First-principles data

Calculations on SrGeN2 (R-3m) with r²SCAN+rVV10 yield a formation enthalpy of -0.3 eV per atom.